First-principles data

| Crystal | Case | Theory | Remark | Result |
|---|---|---|---|---|
| Ta(NMe2)5 adsorbed on fluorinated monoclinic HfO2(001), with 7.6 bridging F per nm² | coverage 0.95 per nm², intact | rev-vdW-DF2//r2SCAN+rVV10 | not checked against measurements; one of several forms of this termination; the surface is metastable, as it has a lower form | E_ad (negative values indicate attraction to the surface) -0.91 eV |
| atomic O adsorbed on fluorinated monoclinic ZrO2(-111), with 18.0 F per nm² | coverage 0.75 per nm² | rev-vdW-DF2//r2SCAN+rVV10 | not checked against measurements; the surface is metastable, as it has a lower form; a bond of the surface opens | E_ad (negative values indicate attraction to the surface) -2.10 eV; E(adsorbate/surface) − E(surface) − ½E(O₂) 0.98 eV |